Q: What does LDA give for ZrO2 (T phase, P42/nmc symmetry) (epitaxially strained to the (111) plane of the polar phase at +2% biaxial strain, in its own lowest-energy orientation) (remark: the same calculation in r2SCAN+rVV10 missed its lab check)?
A: The energy relative to the polar Pca21 film is 10.3 meV per formula unit.

Q: What does r2SCAN-D4//ωB97X-D3(BJ) give for the gas-phase dissociative ionization e⁻ + TaF5(OMe2) → TaF4(OMe2)⁺ + F + 2 e⁻ (remark: not checked against measurements)?
A: The thermochemical threshold energy at 0 K is 12.54 eV.

Q: What does transition-state theory on r2SCAN+rVV10 give for tetrakis(tert-butoxo)hafnium adsorbed on a full inhibitor layer of acetic acid (bound by AcOH → C2H3O2* + ½ H2; 6.7 per nm²), less one molecule per cell, on bare Cu(111) (1.48 nm² cell, gas at 10 Pa) (remark: not checked against measurements; with estimated vibrations)?
A: The log10 of the equilibrium fractional coverage by the intact molecule, ignoring reactions (250 °C) is -9.9.

Q: What does r2SCAN give for Si on Os's site at the I2 stacking fault on (0001) in Os (space group #194) (remark: not checked against measurements; the reference site may not be converged)?
A: The segregation energy (on the site nearest the fault plane, negative if bound) is -0.442 eV.

Task: estimate the rev-vdW-DF2 result for the elementary step CH3NC(CH3)NC* + * → CH2NC(CH3)NC* + H* on Rh(111) (remark: this method missed its lab check).
Answer: activation barrier from the adsorbed reactant 0.53 eV

Task: estimate the RPBE//rev-vdW-DF2 result for the reaction Ir(Me-amd)(CO)2* + H* → Ir(CO)2* + HMe-amd* on Ir(111) (HMe-amd: N,N'-dimethylacetamidine, Me-amd: N,N'-dimethylacetamidinate) (remark: this method puts whole depositions too far uphill).
Answer: reaction energy (each species adsorbed separately) 0.38 eV

Task: estimate the HSE06 result for Cd substituting for Si in β-N4Si3 (space group #176) (each chemical potential set to the energy per atom of the pure element) (remark: not checked against measurements).
Answer: formation energy with Fermi level in mid gap 5.60 eV, most stable charge with Fermi level in mid gap -2 e, formation energy with Fermi level at valence band top (charge -1) 9.92 eV and formation energy with Fermi level at valence band top (charge -2) 11.37 eV

Task: estimate the rev-vdW-DF2 result for Ru(acac)(CO)2/Ru(0001) (acac: acetylacetonate) (remark: this method missed its lab check).
Answer: formation energy (against Ru(s), CH4(g), H2O(g) and H2(g)) 6.25 eV

Q: What does scalar-relativistic MP2 give for an isolated system of one neutral nickel atom and one neutral thallium atom (lowest state found, impact parameter b = 0, vs. E_cm) (remark: not checked against measurements; lacks spin-orbit coupling, which matters here; far from CCSD(T), as second order isn't enough)?
A: The distance of closest approach (at 1 eV) is 1.804 Å and the distance of closest approach (at 3 eV) is 1.731 Å.

Task: estimate the HSE06 (partly with r2SCAN force constants) + T-matrix and Boltzmann transport result for the Na interstitial in zinc-blende BP (defects of charge +1, ignoring scattering from mobile carriers) (remark: the same calculation in r2SCAN missed its lab check on dopants that give free carriers).
Answer: threshold defect concentration (lowering the lattice thermal conductivity at 300 K by 10%) 6.4e+18 cm⁻³ and threshold defect concentration (lowering the lattice thermal conductivity at 300 K by 50%) 9.5e+19 cm⁻³

Task: estimate the optB88-vdW//rev-vdW-DF2 result for H loss from cyclo[C(CCH)CHCHCHCH]* to the surface, giving cyclo[C(CCH)CCHCHCH]* + H*, on Al/Ir-terminated IrAl(110) (remark: not checked against measurements).
Answer: reaction energy (each species adsorbed separately) -0.07 eV

Q: What does r2SCAN ΔSCF give for an O atom (of a hydroxyl; neighbours Ga at 1.87 Å (which has 4 O), Zn at 2.00 Å (4 O); H at 0.989 Å; 0.99 Å from the defect) at interstitial H (charge +1; as a hydroxyl; nearest metals Ga at 2.3 Å, Zn at 2.4 Å, Zn at 2.5 Å, Ga at 2.6 Å and Zn at 3.2 Å) in InGaZnO4 (amorphous, quench rate = 3 K/ps) (remark: a learned potential made the glass; without the cell's charged background, about 0.2 eV higher per unit of positive charge)?
A: The core-level O 1s binding-energy shift (relative to its element's mean in the defect-free film) is 1.50 eV.